{"formula": "LaNi7O12", "sg": "No. 204", "case": "pressure: 9 GPa", "xc": "BEEF-vdW", "theoretical E_gap [eV]": 0.0}
{"formula": "MoPt3Cu2", "sg": "No. 123", "case": "+1% equibiaxial strain in (001), other strain components zero", "xc": "r2SCAN", "theoretical E_gap [eV]": 0.0}